DFT results

formula  space group  system  method  remark  result
InGeGaTe3  P3m1  V_Te^0 (next to 3 Ga and 3 Ge), periodic cell with 24 atoms  HSE  -  density of states within about 0.4 eV of the Fermi level 0.330 states/eV per atom
intermetallic Ti2Ru3Ga  P-3m1  -  TM  -  density of states within about 0.4 eV of the Fermi level 0.580 states/eV per atom
zirconium iron silicide Zr2FeSi2  C2/m  Fe_Si^0 (9-fold site), periodic cell with 30 atoms  EV93  doubtful  density of states within about 0.4 eV of the Fermi level 0.754 states/eV per atom; spin polarisation near the Fermi level -2.27 %; net spin moment of the cell 3.078 μB; largest spin moment on one atom 1.905 μB
cesium palladium copper chloride Cs2PdCuCl6  I4/mmm  -  DFT-LDA  -  density of states within about 0.4 eV of the Fermi level 0.379 states/eV per atom
strontium silver copper arsenide Sr2AgCu3As4  C222  Li_Cu (4-fold site), site fraction 1/9  GGA-PBEsol  -  density of states within about 0.4 eV of the Fermi level 0.327 states/eV per atom
magnesium indium nitride Mg6In2N  Fm-3m  V_In^0, periodic cell with 72 atoms  HSE  -  density of states within about 0.4 eV of the Fermi level 0.337 states/eV per atom
intermetallic VMo6  C2/m  -  GGA-PBEsol  -  density of states within about 0.4 eV of the Fermi level 0.587 states/eV per atom
intermetallic Co2Ag2Cu3  Cm  -  BLYP  -  density of states within about 0.4 eV of the Fermi level 0.717 states/eV per atom; spin polarisation near the Fermi level -57.19 %; largest spin moment on one atom 1.562 μB
W3NbSe5Te3  Cm  V_Te^0 (site 3 of 3), periodic cell with 24 atoms  r2SCAN-L  -  density of states within about 0.4 eV of the Fermi level 0.382 states/eV per atom
Ti2TaNbC4  I4/mmm  Si substituting for C (next to 2 Nb, 2 Ta and 2 Ti), 1 in 16  HSE  -  density of states within about 0.4 eV of the Fermi level 0.245 states/eV per atom
silver tin antimonide AgSn4Sb5  I4/mmm  Ag_Sn^0 (site 1 of 2), periodic cell with 50 atoms  vdW-DF  -  density of states within about 0.4 eV of the Fermi level 0.497 states/eV per atom
intermetallic Ta2AuAl  Immm  Cu_Au, site fraction 1/9  optPBE-vdW  -  density of states within about 0.4 eV of the Fermi level 0.610 states/eV per atom
zirconium ruthenium silicide Zr2Ru12Si7  P-6  Na_Zr (18-fold site), site fraction 1/4  HSE  doubtful: the cell isn't fully relaxed  density of states within about 0.4 eV of the Fermi level 0.294 states/eV per atom
titanium hafnium niobium carbide TiHf5NbC7  Cm  V_C^0 (site 5 of 7), periodic cell with 42 atoms  r2SCAN+D3(BJ)  -  density of states within about 0.4 eV of the Fermi level 0.197 states/eV per atom
intermetallic Sr2Au5Al5  Pmmm  Ag_Au (next to 6 Al), site fraction 1/10  WC  -  density of states within about 0.4 eV of the Fermi level 0.372 states/eV per atom
NbW3S6Se2  P-6m2  neutral W vacancy (site 2 of 2), 36-atom cell  HSE  -  density of states within about 0.4 eV of the Fermi level 0.193 states/eV per atom
Au3Zn5Cu3  Cm  -  HSE  -  density of states within about 0.4 eV of the Fermi level 0.219 states/eV per atom; energy of mixing from Au3Cu8 and Au3Zn8 in the C2/m structure -63.83 meV/atom
intermetallic ZrZnInAl  Pmmm  Co_Zn, site fraction 1/8  HSE  -  density of states within about 0.4 eV of the Fermi level 0.236 states/eV per atom; spin polarisation near the Fermi level -1.16 %; net spin moment of the cell 1.893 μB; largest spin moment on one atom 1.991 μB
Ti2GaC MAX phase  P63/mmc  Sb substituting for Ga, 1 in 8  r²SCAN  -  density of states within about 0.4 eV of the Fermi level 0.335 states/eV per atom
Zr3SiN  Cmcm  -  r2SCAN+SOC  -  density of states within about 0.4 eV of the Fermi level 0.448 states/eV per atom
yttrium germanide Y2Ge  P31m  Al_Ge (site 2 of 2), site fraction 1/9  r²SCAN  -  density of states within about 0.4 eV of the Fermi level 1.107 states/eV per atom
LaIrAl6  P4/mmm  Ba substituting for La, 1 in 4  HSE  -  density of states within about 0.4 eV of the Fermi level 0.271 states/eV per atom
BiSbAs2  R3m  Ge_Sb, site fraction 1/7  r²SCAN  -  density of states within about 0.4 eV of the Fermi level 0.156 states/eV per atom
Ca2Pd4Ga3Sb  P-4m2  neutral Ca-on-Pd antisite (site 1 of 3), 30-atom cell  r²SCAN  -  density of states within about 0.4 eV of the Fermi level 0.418 states/eV per atom